| crystal | space group | case | expt. | functional | remark | result |
|---|---|---|---|---|---|---|
| Au4CuGa | Cmmm | - | - | HSE06 | doubtful: it includes the strain energy of another functional's geometry | formation energy per atom -0.11 eV/atom |
| RbGeO6I | P312 | (11-20) surface, 7.6 Å film | - | PBEsol | - | IP 6.50 eV |
| Sr2CuFeO3S | P4/nmm | Y substituting for Sr (9-fold site), 12.5% Y | - | r2SCAN | - | lattice parameter a 3.917 Å; length of lattice vector c 15.43 Å; volumetric strain based on volume per atom -0.310 % |
| MgIrP | P-62m | substitutional arsenic on the phosphorus site (AsP) (next to 3 Ir and 6 Mg), with 11.1% arsenic | - | HSE06 | - | D(E) averaged from about 0.4 eV below to about 0.4 eV above E<sub>F</sub> 0.161 states/eV per atom |
| InGa2P3 | C2 | - | - | HISS+SOC | - | theoretical minimum vertical band gap 2.510 eV |
| Hf<sub>3</sub>TaMn<sub>2</sub>Au<sub>18</sub> | I4mm | - | - | r2SCAN | - | formation energy per atom -0.12 eV/atom |
| GaP(0001) surface | R-3m | 19.1 Å thin film | GaP (zinc-blende, F-43m): surface energy 1.9 J/m² ((110) face) | PBEsol+D3 | doubtful: it includes the strain energy of another functional's geometry | surface energy per unit area 1.86 J m-2 |
| HfNi<sub>2</sub>Si<sub>2</sub> | I4/mmm | substitutional tantalum on the hafnium site (TaHf), 1 in every 9 substituted | - | PBEsol | - | D(E) averaged from about 0.4 eV below to about 0.4 eV above E<sub>F</sub> 0.537 states/eV per atom |
| Cd<sub>2</sub>HgSeTe<sub>2</sub>(010) surface | Cmc2<sub>1</sub> | 11.7 Å thin film | - | PBEsol+D3 | - | theoretical band gap 1.07 eV |
| Ni2Ge | P-62m | As substituting for Ge (site 1 of 2), 1 in 9 | - | PBEsol | - | D(E) averaged from about 0.4 eV below to about 0.4 eV above E<sub>F</sub> 0.420 states/eV per atom |
| Zr3PdAu2Zn3 | P-62m | (10-10) surface, 19.3 Å film | - | HSE06 | - | D(E) averaged from about 0.2 eV below to about 0.2 eV above E<sub>F</sub> 0.575 states/eV per atom |
| Cu9Al4 | P-43m | - | a = 8.703 Å (γ2, cubic) | r2SCAN | - | lattice parameter a 8.624 Å |
| Y<sub>2</sub>CuZnAs<sub>2</sub>O<sub>2</sub> | P-4m2 | neutral vacant zinc site (VZn), 32-atom supercell, elemental reference states | - | r2SCAN | - | ΔE<sub>f</sub> 1.94 eV |
| ordered Hf<sub>1.5</sub>Ti<sub>1.5</sub>Al | Pmm2 | - | - | PBEsol | - | V/N 18.2 Å³/atom |
| Ca<sub>2</sub>Bi<sub>2</sub>Se<sub>5</sub> | P-3m1 | substitutional magnesium on the calcium site (MgCa), 1 in every 8 substituted | - | HSE06+D3(BJ) | - | theoretical widest gap in the density of states around E<sub>F</sub> 1.273 eV; theoretical ε(lowest unoccupied) − ε(highest occupied) 1.273 eV |
| TiGe | - | (001) film, about 9 Å thick | - | r2SCAN | - | workfunction 3.95 eV |
| FeCoB<sub>2</sub> | Pmc2<sub>1</sub> | - | - | PBEsol | - | D(E) averaged from about 0.4 eV below to about 0.4 eV above E<sub>F</sub> 0.689 states/eV per atom; spin polarization near the Fermi level -45.90 %; maximum spin magnetic moment on a single atom 1.007 μB; ΔH<sub>mix</sub> relative to FeB (Pnma) and CoB (Pnma) 16.35 meV per atom |
| Pd<sub>3</sub>C | P6<sub>3</sub>22 | - | - | PBEsol | - | formation energy per atom 0.14 eV/atom |
| TaCuZn<sub>2</sub> | P4mm | substitutional indium on the zinc site (InZn) (next to 4 Ta and 8 Zn), 1 in every 16 substituted | - | PBEsol | - | D(E) averaged from about 0.4 eV below to about 0.4 eV above E<sub>F</sub> 0.387 states/eV per atom |
| Rb5Cl4I | C2/m | - | - | PBEsol | - | V/N 37.3 Å³/atom |
| RbKFe<sub>2</sub>Se<sub>4</sub> | C2 | - | - | B1WC | - | theoretical widest gap in the density of states around E<sub>F</sub> 1.919 eV; theoretical ε(lowest unoccupied) − ε(highest occupied) 1.919 eV; maximum spin magnetic moment on a single atom 3.457 μB |
| BaS<sub>2</sub>(010) surface | C2/c | 9.4 Å thin film | - | PET-OMAD-S (machine-learned potential) | - | surface energy per unit area 0.58 J m-2 |
| BaAg<sub>2</sub>GeS<sub>4</sub> | I-42m | - | a = 6.834 Å (tetragonal), density 4.93 g/cm³ (tetragonal, calculated from X-ray cell) | r2SCAN | - | lattice parameter a 6.825 Å; length of lattice vector c 8.125 Å; density 4.861 g/cm3; mean nearest-neighbour distance 2.444 Å; avg. NN distance (S) 2.219 Å |
| CaZrP<sub>2</sub>O<sub>8</sub> | C2/m | - | - | r2SCAN | - | average nearest-neighbor distance around P (CN = 4) 1.536 Å |
| L12 NbRu<sub>3</sub>(311) surface | - | 4.6 Å thin film | - | PET-MAD-S 1.6 (machine-learned potential) | - | surface energy per unit area 2.71 J m-2 |
| Al<sub>6</sub>As<sub>5</sub>Sb | C222 | neutral arsenic-on-aluminum antisite defect (AsAl) (next to 3 As and 1 Sb), 24-atom supercell, elemental reference states | - | HSE06 | doubtful: it includes the strain energy of another functional's geometry | ΔE<sub>f</sub> 2.44 eV |
| Rb<sub>2</sub>VSe<sub>5</sub>(001) surface | C2 | 14.8 Å thin film | - | PBEsol | not the ground state | surface energy per unit area 0.19 J m-2 |
| Hf5TiC6 | P-3m1 | neutral C vacancy (site 2 of 3), 36-atom cell | - | r2SCAN | - | D(E) averaged from about 0.4 eV below to about 0.4 eV above E<sub>F</sub> 0.149 states/eV per atom |
| SrGaSi | P-6m2 | (11-20) surface, 22.9 Å film | - | PBEsol | - | D(E) averaged from about 0.2 eV below to about 0.2 eV above E<sub>F</sub> 0.360 states/eV per atom |
| WSnS2Se2 | Cm | sheet, 2 layers | - | r²SCAN+SOC | doubtful | workfunction 5.86 eV |
| CeTeCl(100) surface | P4/nmm | 4.4 Å thin film | - | PBEsol+SOC | - | workfunction 4.37 eV |
| In3GaAl2As6 | Cm | neutral Al-on-As antisite (next to 1 Al and 3 In), 36-atom cell, from the pure elements | - | PBEsol | - | ΔE<sub>f</sub> 2.70 eV |